Computed values

Task: estimate the PBEsol result for Na on the In site in Ti2InN MAX phase (1 in 8).
Answer: substitutional energy 1.72 eV

Task: estimate the r²SCAN result for Ta substituting for Nb in Ba4CaNb3O12 in Im-3m (1 in 6).
Answer: substitutional energy -0.48 eV

Task: estimate the MS1 result for Zr on the vanadium site in Ti2V2GeSi in P4mm (1 in 8) (remark: doubtful: it includes the strain energy of another functional's geometry).
Answer: substitutional energy 1.04 eV

Task: estimate the MACE-MPA-0 (machine-learned potential) result for Se on the P site (next to 6 Hf and 3 Os) in HfOsP in P31m (1 in 9).
Answer: substitutional energy 1.85 eV

Task: estimate the r2SCAN+rVV10 result for Fe substituting for Mn in MnIr2Co in P4/mmm (1 in 8) (remark: doubtful: the run may have ended in a false, metastable or unconverged electronic or spin state).
Answer: substitutional energy 0.52 eV

Q: What does SOGGA give for Si on the P site in FePSe in P21/c (1 in 12) (remark: doubtful: it includes the strain energy of another functional's geometry)?
A: The substitutional energy is 0.81 eV.

Task: estimate the r²SCAN result for Mn on the Ti site in TiTa2W5 in I4/mmm (1 in 4).
Answer: substitutional energy 0.55 eV

Task: estimate the HSE06 result for Si on the As site (next to 2 As and 8 V) in V5As3 in C2/c (1 in 12).
Answer: substitutional energy -1.14 eV

Task: estimate the optB88-vdW result for Au on the Pt site in LaPt2PdSi2 in C2/m (1 in 8) (remark: doubtful: it includes the strain energy of another functional's geometry).
Answer: substitutional energy 1.31 eV

Task: estimate the PET-MAD-S 1.6 (machine-learned potential) result for La on the Y site (14-fold site) in Y4RuPt3 in P4/mmm (1 in 16).
Answer: substitutional energy 0.47 eV

Q: What does PET-OMAD-S (machine-learned potential) give for Pb substituting for Mg in MgTi2Sn in P4/mmm (1 in 8)?
A: The substitutional energy is 0.35 eV.

Q: What does r²SCAN give for In on the Ga site in La2Ni2Ga in C2/c (1 in 6)?
A: The substitutional energy is 0.27 eV.

Task: estimate the PBEsol result for Sr on the K site in K2NaZnF6 in I4/m (1 in 6).
Answer: substitutional energy -5.84 eV

Q: What does PBEsol give for Fe substituting for Pt in Pt2B in P63/mmc (1 in 16)?
A: The substitutional energy is 0.46 eV.

Q: What does PBEsol give for Sb on the Ti site in Ag3TiF7 in R3m (1 in 4)?
A: The substitutional energy is 6.11 eV.

Q: What does PBEsol give for vanadium on the Mo site in Nb3MoRu in C2/c (1 in 6)?
A: The substitutional energy is 0.13 eV.

Q: What does HSE06 give for As on the Te site in Ra2TeF2 in I4/mmm (1 in 5) (remark: doubtful: the cell's symmetry or starting geometry may have kept it from a lower structure)?
A: The substitutional energy is 2.86 eV.

Q: What does HSE06 give for Pd on the Ir site (site 2 of 2) in VCrIr6 in P-6m2 (1 in 18)?
A: The substitutional energy is 0.89 eV.

Q: What does HSE06 give for Na on the Ge site (site 2 of 3) in IrGe4 in P3121 (1 in 24)?
A: The substitutional energy is 1.37 eV.

Task: estimate the HSE06 result for Hf substituting for Sn in alpha-Sn in Fd-3m (1 in 32) (remark: doubtful: it includes the strain energy of another functional's geometry).
Answer: substitutional energy 1.99 eV

Q: What does r2SCAN+D3(BJ)-ATM give for As substituting for P in PNO in P32 (1 in 18) (remark: doubtful: it includes the strain energy of another functional's geometry)?
A: The substitutional energy is 3.40 eV.

Task: estimate the PBEsol result for Zr on the Nb site (next to 8 Nb) in Nb9Mo7 in Pm-3m (1 in 18).
Answer: substitutional energy 0.46 eV

Q: What does HSE06 give for Ni on the Pd site in CaPdPtGe2 in I-4m2 (1 in 5)?
A: The substitutional energy is 0.63 eV.

Task: estimate the LDA result for In on the Cu site in chalcopyrite CuBSe2 in I-42d (1 in 10) (remark: doubtful: it includes the strain energy of another functional's geometry).
Answer: substitutional energy 2.65 eV

Q: What does GAM give for Ni on the Cu site (site 2 of 2) in CuBiO2 in P-1 (1 in 6) (remark: doubtful: it includes the strain energy of another functional's geometry)?
A: The substitutional energy is 0.72 eV.

Q: What does vdW-DF2 give for Zn substituting for In in In2Si2O7 in C2/m (1 in 6) (remark: doubtful: it includes the strain energy of another functional's geometry)?
A: The substitutional energy is 1.80 eV.

Task: estimate the HSE06 result for Ga on the Cd site (next to 1 S and 3 Te) in Cd3Zn5S2Te6 in Cm (1 in 6) (remark: doubtful: it includes the strain energy of another functional's geometry).
Answer: substitutional energy 1.14 eV

Q: What does PET-MAD-S 1.6 (machine-learned potential) give for Ca on the Sr site (3-fold site) in Sr5Bi3 in P63/mcm (1 in 20)?
A: The substitutional energy is 0.17 eV.

Q: What does r²SCAN give for Pt on the Co site (next to 7 Co, 6 Ge and 1 Ni) in Co5Ni2Ge4 in P3m1 (1 in 15)?
A: The substitutional energy is -0.32 eV.

Task: estimate the r2SCAN-L result for Mo substituting for W in V3W in P4/mmm (1 in 8) (remark: doubtful: it includes the strain energy of another functional's geometry).
Answer: substitutional energy -0.10 eV

Task: estimate the MACE-MPA-0 (machine-learned potential) result for H on the O site (site 2 of 2) in PdSO4 in C2/c (1 in 32).
Answer: substitutional energy 2.29 eV

Task: estimate the PBEsol result for Cr on the Mo site in A15 Mo3Al in Pm-3n (1 in 24).
Answer: substitutional energy 0.47 eV